- GaBi [P4/nmm, tetragonal]: DFT-PBEsol (remark: doubtful) near-Fermi-level density of states (DOS, window half-width ≈ 0.2 eV) 0.243 states/eV per atom
- MoReS₂Te₂ [Cm, monoclinic], 2D form, 1 layer: r²SCAN+rVV10 near-Fermi-level density of states (DOS, window half-width ≈ 0.2 eV) 0.483 states/eV per atom
- LaTe₃ [Cmcm, orthorhombic], 2D form, 1 layer: PBE+D3(BJ) (remark: doubtful) near-Fermi-level density of states (DOS, window half-width ≈ 0.2 eV) 0.240 states/eV per atom
- InBi [P4/nmm, tetragonal], (100)-oriented surface, 14.7 Å film: revPBE (remark: doubtful) near-Fermi-level density of states (DOS, window half-width ≈ 0.2 eV) 0.464 states/eV per atom
- Mg₃Au [P6₃/mmc, hexagonal], (0001)-oriented surface, 4.2 Å film: DFT-PBEsol near-Fermi-level density of states (DOS, window half-width ≈ 0.2 eV) 0.415 states/eV per atom
- HfZr [P-6m2], (11-20) surface, 4.8 Å film: DFT-PBEsol near-Fermi-level density of states (DOS, window half-width ≈ 0.2 eV) 1.246 states/eV per atom
- Fe₂O₃ [R-3c, rhombohedral]: vdW-DF-C09 near-Fermi-level density of states (DOS, window half-width ≈ 0.2 eV) 0.795 states/eV per atom, spin polarisation in the vicinity of the Fermi level -98.86 %, largest local magnetic moment (spin contribution) 0.932 μ_B; vs experiment: Fe2O3 (α, R-3c): ordered moment = 4.9 μB (for Fe)
- Ta₂CSe [Imm2, orthorhombic], (010)-oriented surface, 6.4 Å film: DFT-r2SCAN near-Fermi-level density of states (DOS, window half-width ≈ 0.2 eV) 0.336 states/eV per atom
- delta-Al₃Ni₂, (0001)-oriented surface, 4.9 Å film: DFT-r2SCAN (remark: doubtful) near-Fermi-level density of states (DOS, window half-width ≈ 0.2 eV) 0.391 states/eV per atom
- ThPd₂H₂ [P6/mmm, hexagonal]: DFT-PBEsol near-Fermi-level density of states (DOS, window half-width ≈ 0.2 eV) 0.440 states/eV per atom
- SnCu, thin (10-10)-oriented layer, about 11 Å thick, with Bi for the outermost Sn: DFT-PBE (remark: doubtful) near-Fermi-level density of states (DOS, window half-width ≈ 0.2 eV) 0.405 states/eV per atom
- WP, thin (100)-oriented layer, about 8 Å thick, with N for the outermost P: DFT-PBEsol near-Fermi-level density of states (DOS, window half-width ≈ 0.2 eV) 0.599 states/eV per atom
- CaSi₂, thin (11-20)-oriented layer, about 8 Å thick, with Mg for the outermost Ca: DFT-PBEsol near-Fermi-level density of states (DOS, window half-width ≈ 0.2 eV) 0.299 states/eV per atom
- LaRh2As2 [P4/nmm], (100) surface, 6.5 Å film: DFT-r2SCAN near-Fermi-level density of states (DOS, window half-width ≈ 0.2 eV) 0.602 states/eV per atom
- rock-salt GeC [Fm-3m], (001) surface, 6.5 Å film: DFT (LDA) (remark: doubtful) near-Fermi-level density of states (DOS, window half-width ≈ 0.2 eV) 0.452 states/eV per atom
- PtPdGeSi [Pmc2₁, orthorhombic], (010)-oriented surface, 12.3 Å film: DFT-PBE near-Fermi-level density of states (DOS, window half-width ≈ 0.2 eV) 0.460 states/eV per atom